Computed values

* Ca2ZnO3 (Immm), on the lattice of Sr2ZnO3: HSE06 lowest optical phonon at the zone centre (negative if imaginary) -178.6 cm⁻¹